| crystal | case | functional | remark | nearest nonbonded approach of adsorbate H to surface Mo [angstrom] | largest adsorption-induced change in Co-C bond length [angstrom] | largest change in C-C bond length on adsorption [angstrom] |
|---|---|---|---|---|---|---|
| CoCp2 adsorbed on a free monolayer of MoS2, with one top S in 16 missing | associative (non-dissociative) adsorption at 0.72 nm⁻² | r2SCAN+rVV10 | the gap nearly closes, so it's sensitive to the cell and method | 3.20 | -0.091 | 0.024 |